Computed values

Cu substituting for Sc at the Σ11 (113)[1-10] symmetric tilt grain boundary in L12 Al3Sc, 1.81 solute atoms per nm² by LAK + Landauer transport (remark: the same calculation in r2SCAN missed its lab check on pure metals' clean boundaries; may not be converged) → specific resistance added to the clean boundary's -0.24 fΩ m², specific resistance 1.54 fΩ m², mean electron reflection probability 46.8 %, Landauer conductance per area 0.3038 ×10¹⁵ S/m²
Σ7 (321) symmetric tilt boundary about [-111] in CsCl-type NiAl with sulfur in place of aluminum, 3.26 solute atoms per nm² by PBEsol + Landauer transport (remark: the same calculation in r2SCAN missed its lab check on pure metals' clean boundaries; the solute changed the boundary's structure; may not be converged) → specific resistance added to the clean boundary's 0.019 fΩ m², specific resistance 0.729 fΩ m², mean electron reflection probability 43.3 %, Landauer conductance per area 0.5948 ×10¹⁵ S/m²
Cu substituting for Si at the Σ5 (310)[001] symmetric tilt grain boundary in fluorite CoSi2, 1.12 solute atoms per nm² by LAK + Landauer transport (remark: the same calculation in r2SCAN missed its lab check on pure metals' clean boundaries; a lower structure may exist; may not be converged) → specific resistance added to the clean boundary's 0.030 fΩ m², specific resistance 2.51 fΩ m², mean electron reflection probability 66.3 %, Landauer conductance per area 0.2648 ×10¹⁵ S/m²
Ti at the (11-21)[1-100] symmetric tilt grain boundary in hcp Ru, substituting for Ru, 1.19 solute atoms per nm² by PBEsol + Landauer transport (remark: the same calculation in r2SCAN missed its lab check on pure metals' clean boundaries; may not be converged) → specific resistance added to the clean boundary's 0.062 fΩ m², specific resistance 0.459 fΩ m², mean electron reflection probability 41.7 %, Landauer conductance per area 0.9090 ×10¹⁵ S/m²
Al impurity in a Σ3(110) twist boundary of BCC Mo, substituting for Mo, 4.75 solute atoms per nm² by PBEsol + Landauer transport (remark: the same calculation in r2SCAN missed its lab check on pure metals' clean boundaries; the solute hardly binds there; the solute's site lies off the boundary plane; may not be converged) → specific resistance added to the clean boundary's 0.343 fΩ m², specific resistance 1.08 fΩ m², mean electron reflection probability 56.5 %, Landauer conductance per area 0.5212 ×10¹⁵ S/m²
Co segregated at the fcc Cu Σ5 (310)[001] symmetric tilt GB, substituting for Cu, 1.24 solute atoms per nm² by r²SCAN + Landauer transport (remark: this method missed its lab check on pure metals' clean boundaries; the functionals differ widely on the added resistance; what a magnetic solute adds depends strongly on the functional; may not be converged) → specific resistance added to the clean boundary's -0.002 fΩ m², specific resistance 0.151 fΩ m², mean electron reflection probability 14.7 %, Landauer conductance per area 0.9756 ×10¹⁵ S/m²
fcc Ir Σ11 (113)[1-10] symmetric tilt GB with O at the boundary, substituting for Ir, 2.72 solute atoms per nm² by PBEsol + Landauer transport (remark: the same calculation in r2SCAN missed its lab check on pure metals' clean boundaries) → specific resistance added to the clean boundary's 0.178 fΩ m², specific resistance 0.459 fΩ m², mean electron reflection probability 48.5 %, Landauer conductance per area 1.056 ×10¹⁵ S/m²
substitutional Si on Al sites at the θ-CuAl2 (101)[010] symmetric tilt boundary, 1.08 solute atoms per nm² by LAK + Landauer transport (remark: the same calculation in r2SCAN missed its lab check on pure metals' clean boundaries; a lower structure of the clean boundary exists; may not be converged) → specific resistance added to the clean boundary's 0.035 fΩ m², specific resistance 0.712 fΩ m², mean electron reflection probability 40.5 %, Landauer conductance per area 0.5693 ×10¹⁵ S/m²
P at the [1-10]-tilt Σ3 (111) symmetric grain boundary in bcc W, interstitial, 1.44 solute atoms per nm² by r²SCAN + Landauer transport (remark: this method missed its lab check on pure metals' clean boundaries; the functionals differ widely on the added resistance; may not be converged) → specific resistance added to the clean boundary's -0.040 fΩ m², specific resistance 1.43 fΩ m², mean electron reflection probability 54.7 %, Landauer conductance per area 0.3828 ×10¹⁵ S/m²
Ni segregated at the fcc Rh Σ5 (310)[001] symmetric tilt GB, substituting for Rh, 4.38 solute atoms per nm² by r²SCAN + Landauer transport (remark: this method missed its lab check on pure metals' clean boundaries; the functionals differ widely on the added resistance; what a magnetic solute adds depends strongly on the functional; the functionals differ on the solute's moment; may not be converged) → specific resistance added to the clean boundary's 0.010 fΩ m², specific resistance 0.534 fΩ m², mean electron reflection probability 55.8 %, Landauer conductance per area 1.045 ×10¹⁵ S/m²